Simulation summary

According to HISS, Mn_Ti in rutile titanium dioxide (net spin 4 μB at charge +1 and 3 μB at charge 0) (remark: the same atoms are lower as another defect; depends on the cell's size; the host itself traps this carrier about as well; this method missed its lab check) has a (+/0) level relative to the valence band maximum of 0.79 eV and a (+/0) level's depth below the conduction band minimum of 3.36 eV.
According to PBEsol on r2SCAN geometries, an extra nickel atom in organosilicate glass (SiCOH) in which every Si bears one methyl group (mean over cells' lowest sites) (remark: not checked against measurements; the glass is a bond-switching model) has a (2+/+) level relative to the valence band maximum of 0.07 eV, a (+/0) level relative to the valence band maximum of 2.34 eV and a (0/-) level relative to the valence band maximum of 5.14 eV.
At the DD-r2SCAN level, N_Se in 2H-tungsten diselenide (space group P6_3/mmc, #194) (net spin 1 μB at charge 0 and 0 μB at charge -1) shows a (0/-) level relative to the valence band maximum of 0.37 eV and a (0/-) level's depth below the conduction band minimum of 1.08 eV.
According to r2SCAN with HSE06 band edges, interstitial P in HfO2 (space group Pca21) (remark: a lower state may be missing; the guest may have taken a host atom's site; the host's gap may be too narrow) has a (-/3-) level relative to the valence band maximum of 4.02 eV and a (-/3-) level's depth below the conduction band minimum of 2.06 eV.
At the DD-r2SCAN level, Sr_Hf in ordered Hf0.5Zr0.5O2 (space group Pc, #7) (net spin 0 μB at charge 0 and 1 μB at charge -1) (remark: one charge is never the lowest (negative U)) shows a (0/-) level relative to the valence band maximum of 1.54 eV and a (0/-) level's depth below the conduction band minimum of 4.79 eV.
According to r2SCAN, C_O–Si_Al in alpha-alumina (space group R-3c, #167) (in its lowest form at each charge) (remark: not checked against measurements) has a (0/-) level relative to the valence band maximum of 4.04 eV, a ∂(ε(0/-1) − E_VBM)/∂P of 13 meV/GPa and a ∂(E_CBM − ε(0/-1))/∂P of 36 meV/GPa.
According to G0W0 from r2SCAN + r2SCAN relaxation energies, interstitial P in MgZn3Se4 (space group P-43m) (an ordered alloy) (remark: a lower state may be missing; the host's gap may be too narrow; not converged with the cell's size; not checked against measurements) has a (+/0) level relative to the valence band maximum of 1.84 eV and a (0/-) level relative to the valence band maximum of 1.92 eV.
At the HSE06 + a hydrogenic model with r2SCAN's band mass level, Se on As's site in luzonite Ga3AlAs4 (space group P-43m) (an ordered alloy) (remark: this method missed its lab check) shows a (+/0) level relative to the valence band maximum of 1.67 eV and a (+/0) level's depth below the conduction band minimum of 0.00 eV.